When Ba2CuWO6 [C2/m, no. 12] is calculated with HSE06, the calculated minimum direct energy gap is 3.56 eV and the calculated electronic band gap E_g with SOC included is 3.53 eV. We ran HSE06 on RbAuThTe3 [Cmcm] and found that its calculated minimum direct energy gap is 1.57 eV, its calculated electronic band gap E_g with SOC included is 1.41 eV and its calculated smallest direct gap including spin–orbit coupling (SOC) is 1.44 eV. When Sr2GaRuO6 [C2/m, no. 12] is calculated with HSE06, the calculated minimum direct energy gap is 2.50 eV. When Tl2MnTeO6 [P-31c, no. 163] is calculated with HSE06, the calculated minimum direct energy gap is 2.02 eV and the calculated electronic band gap E_g with SOC included is 1.57 eV. We ran HSE06 on Mg3Ta2O8 [C2/c, no. 15] and found that its calculated minimum direct energy gap is 6.28 eV, its calculated electronic band gap E_g with SOC included is 6.23 eV and its calculated smallest direct gap including spin–orbit coupling (SOC) is 6.23 eV. When ThSe2 [Pnma] is calculated with r²SCAN+rVV10, the calculated minimum direct energy gap is 0.92 eV and the calculated electronic band gap E_g with SOC included is 0.76 eV. We ran r2SCAN on LiClO4 [Pnma, no. 62] and found that its calculated minimum direct energy gap is 7.04 eV. We ran r²SCAN+U on La2CoMnO6 [P21/c, no. 14] and found that its calculated minimum direct energy gap is 2.09 eV. When CuFeCr2O7 [P1, no. 1] is calculated with HSE06, the calculated minimum direct energy gap is 1.99 eV. We ran HSE06 on KTl3F6 [I4/m, no. 87] and found that its calculated minimum direct energy gap is 4.51 eV, its calculated electronic band gap E_g with SOC included is 4.44 eV and its calculated smallest direct gap including spin–orbit coupling (SOC) is 4.44 eV. When Tl2AgCrS4 [C2/c, no. 15] is calculated with HSE06, the calculated minimum direct energy gap is 0.69 eV. We ran r²SCAN+rVV10 on UTe2Br6 [P-1] and found that its calculated minimum direct energy gap is 0.94 eV and its calculated electronic band gap E_g with SOC included is 0.82 eV. We ran HSE06 on Al2Si2O7 [C2/m] and found that its calculated minimum direct energy gap is 7.30 eV and its calculated electronic band gap E_g with SOC included is 7.30 eV. When DyH2Br [R-3m, no. 166] is calculated with HSE06 (remark: 4f levels left out), the calculated minimum direct energy gap is 2.71 eV. When K2U2NpS6 [C2/m] is calculated with HSE06, the calculated minimum direct energy gap is 0.55 eV. We ran HSE06 on MnInO3 [P-1, no. 2] and found that its calculated minimum direct energy gap is 3.26 eV.